crystal; case; theory; remark; result
a-HfO2 with OH at 6.7 per 100 Å²; recoil ejection of O from the surface, kick along the outward normal to the O atom, which has 3 O-Hf bonds to the surface and lies 3.17 Å below the highest atom, 1.19 nm² cell at 0 K, one trajectory after a recoil of 12.65 eV; r2SCAN molecular dynamics; a learned potential made the glass; "ΔE_pot at 43.98 fs 9.04 eV; ΔE_pot at 52.97 fs 9.12 eV; ΔE_pot at 61.97 fs 9.42 eV; ΔE_pot at 72.47 fs 9.67 eV; ΔE_pot at 82.97 fs 9.82 eV"
restructured variant of non-crystalline Si3N4 carrying both NH and F; one impact of a neutral 50 eV Ar atom, incident at 75° from the normal, on a line that passes 0.80 Å from H 0.7 Å above the top and 1.53 Å from N at the top, slab at 0 K, depths below the host's highest atom, negative above it; r2SCAN molecular dynamics; "one trajectory, not a mean; a learned potential made the glass"; "ΔE_pot at 27.3 fs 6.01 eV; ΔE_pot at 31.9 fs 3.58 eV; ΔE_pot at 41.2 fs 3.88 eV; ΔE_pot at 54.8 fs 13.04 eV; ΔE_pot at 67.2 fs 6.47 eV; ΔE_pot at 78.4 fs 7.68 eV"
Si(100)-(2×1), with one Br on each dimer atom; recoil ejection of Si from the surface, kick along the outward normal to the Si atom, which has 4 Si-Si bonds to the surface and lies 3.31 Å below the highest atom, 1.18 nm² cell at 0 K, one trajectory after a recoil of 17.93 eV; r2SCAN molecular dynamics; -; "ΔE_pot at 4.92 fs 1.54 eV; ΔE_pot at 10.21 fs 4.07 eV; ΔE_pot at 14.98 fs 5.14 eV; ΔE_pot at 21.01 fs 6.46 eV; ΔE_pot at 27.65 fs 8.95 eV; ΔE_pot at 35.64 fs 10.73 eV"